Calculated properties

MnTiSb$_2$ [P$\bar{3}$m1], at the lattice parameters of MnHfSb$_2$ by PET-OMat-S (machine-learned potential) -> shear modulus (Hill average) 39.10 GPa, Young's modulus (Hill average) 90.61 GPa, elastic constant C11 87.08 GPa, elastic constant C12 23.74 GPa, elastic constant C13 26.81 GPa, elastic constant C33 70.59 GPa
GaAlPSb [P$\bar{4}$m2] by PET-OMAD-S (machine-learned potential) -> shear modulus (Hill average) 33.76 GPa, Young's modulus (Hill average) 85.97 GPa, elastic constant C11 116.1 GPa, elastic constant C12 26.33 GPa, elastic constant C13 47.43 GPa, elastic constant C33 94.12 GPa
La$_2$CoAuC [P4/mmm] by MACE-MPA-0 (machine-learned potential) -> shear modulus (Hill average) 30.72 GPa, Young's modulus (Hill average) 82.51 GPa, elastic constant C11 142.3 GPa, elastic constant C12 48.84 GPa, elastic constant C13 46.35 GPa, elastic constant C33 239.0 GPa
Zn$_4$Be$_3$S$_6$Se [R3m] by PET-OMat-S (machine-learned potential) -> shear modulus (Hill average) 40.34 GPa, Young's modulus (Hill average) 102.5 GPa, elastic constant C11 131.9 GPa, elastic constant C12 46.00 GPa, elastic constant C13 39.89 GPa, elastic constant C33 157.2 GPa
GaB2NAs2 [P3m1] by SevenNet-0 (machine-learned potential) -> shear modulus (Hill average) 41.03 GPa, Young's modulus (Hill average) 109.0 GPa, elastic constant C11 176.7 GPa, elastic constant C12 78.97 GPa, elastic constant C13 68.43 GPa, elastic constant C33 166.0 GPa
TiTa$_2$CrN$_4$ [R3m] by PET-OMat-S (machine-learned potential) -> shear modulus (Hill average) 95.94 GPa, Young's modulus (Hill average) 254.2 GPa, elastic constant C11 353.8 GPa, elastic constant C12 130.0 GPa, elastic constant C13 221.1 GPa, elastic constant C33 344.0 GPa
CuGaCl$_4$ [I$\bar{4}$] by PBEsol -> shear modulus (Hill average) 6.46 GPa, Young's modulus (Hill average) 15.44 GPa, elastic constant C11 13.01 GPa, elastic constant C12 1.78 GPa, elastic constant C13 8.80 GPa
BeO [Fm-3m] by PBEsol -> shear modulus (Hill average) 165.6 GPa, Young's modulus (Hill average) 407.9 GPa, elastic constant C11 338.5 GPa, elastic constant C12 211.2 GPa, elastic constant C44 307.0 GPa [lab value: BeO (bromellite, P63mc): shear modulus = 161.8 GPa (ultrasonic); BeO (phase not stated): Young's modulus = 345 GPa (substrate ceramic with traces of glass)]
NiTaNb$_2$W$_4$ [C2/m] by PET-OMat-S (machine-learned potential) -> shear modulus (Hill average) 75.19 GPa, Young's modulus (Hill average) 203.6 GPa, Poisson's ratio (Hill average) 0.354, longitudinal speed of sound in a polycrystal 4.749 km/s, transverse speed of sound in a polycrystal 2.259 km/s, elastic Debye temperature 298.1 K
MgFePdPt [Pmma], ordered Pmma structure with 75% unlike-atom pairs by PET-OMat-S (machine-learned potential) -> shear modulus (Hill average) 55.03 GPa, Young's modulus (Hill average) 145.9 GPa, highest zone-centre vibration of the computed cell 354.9 cm⁻¹, energy relative to the Pmmm order -3.945 meV/atom, Poisson's ratio (Hill average) 0.326, longitudinal speed of sound in a polycrystal 4.493 km/s
VAu3 [Pm-3m], on the lattice of VPt3 by MACE-MPA-0 (machine-learned potential) -> shear modulus (Hill average) 66.30 GPa, Young's modulus (Hill average) 184.1 GPa, elastic constant C11 316.9 GPa, elastic constant C12 253.7 GPa, elastic constant C44 108.4 GPa, Poisson's ratio (Hill average) 0.388
Co [Pm$\bar{3}$n] by PET-OMat-S (machine-learned potential) -> shear modulus (Hill average) 50.55 GPa, Young's modulus (Hill average) 139.0 GPa, elastic constant C11 348.5 GPa, elastic constant C12 104.1 GPa, elastic constant C44 25.29 GPa, Poisson's ratio (Hill average) 0.375 [lab value: Co (P63/mmc): shear modulus = 79 GPa, Young's modulus = 210 GPa (298 K); Co (fcc + hcp): Poisson's ratio = 0.32 (polycrystal, cast, mixed 33% fcc and 67% hcp)]